compound  space group  system  method  result
Cs2LiVI6  P-3m1  +3% uniaxial strain along [0001], other dimensions held  MS0  calculated band gap 0.00 eV
MnFeNiB  I-4  -  GGA-PBE  formation energy -0.20 eV/atom